First-principles data

ZrB2 (P6/mmm), interstitial F, under 1 bar of F2, if no compound forms | r2SCAN+rVV10 on rescaled r2SCAN geometries (remark: not checked against measurements) | log₁₀ c_eq (dissolved F atoms per host atom, T = 100 °C) -40.0 | log₁₀ c_eq (dissolved F atoms per host atom, T = 400 °C) -24.4 | log₁₀ c_eq (dissolved F atoms per host atom, T = 800 °C) -17.1
MoSi2 (I4/mmm, No. 139), F interstitial defect, under 1 bar of F2, if no compound forms | r2SCAN meta-GGA (remark: not checked against measurements) | log₁₀ c_eq (dissolved F atoms per host atom, T = 100 °C) -36.4 | log₁₀ c_eq (dissolved F atoms per host atom, T = 400 °C) -22.0 | log₁₀ c_eq (dissolved F atoms per host atom, T = 800 °C) -15.3
Au (Fm-3m, No. 225), F at a vacancy trap site, vacancies in equilibrium, under 1 bar each of HF and H2, if no compound forms | PBEsol on rescaled r2SCAN geometries (remark: not checked against measurements; it has a very soft mode at the vacancy, so its vibrations are rough) | log₁₀ c_eq (dissolved F atoms per host atom, T = 100 °C) -30.8 | log₁₀ c_eq (dissolved F atoms per host atom, T = 400 °C) -18.2 | log₁₀ c_eq (dissolved F atoms per host atom, T = 800 °C) -12.3
Co (P63/mmc, No. 194), F at a vacancy trap site, ferromagnetic, vacancies in equilibrium, under 1 bar each of HF and H2, if no compound forms | PBEsol on rescaled RPBE geometries (remark: not checked against measurements) | log₁₀ c_eq (dissolved F atoms per host atom, T = 100 °C) -53.0 | log₁₀ c_eq (dissolved F atoms per host atom, T = 400 °C) -30.9 | log₁₀ c_eq (dissolved F atoms per host atom, T = 800 °C) -20.6